DFT results

At the RPBE ΔSCF on r²SCAN+rVV10 geometries level, a surface Mo atom (bonded to 10 Mo, and to Cl and Si of the adsorbate; 0.1 Å above the adsorbate-free surface's top heavy atom; one of 3 alike) beside reacted SiMeCl3 (split into CH3Si (on Mo) and 3 × Cl (on Mo)) on bare Mo(110) (coverage 0.89 per nm²) (remark: its lab check passed, but had no case like this; other products may be lower) shows a Mo 3d5/2 binding energy (referenced to the Fermi level, calibrated to one measured line) of 227.85 eV and a Mo 3d5/2 chemical shift referenced to the substrate's own Mo 3d5/2 line of -0.04 eV.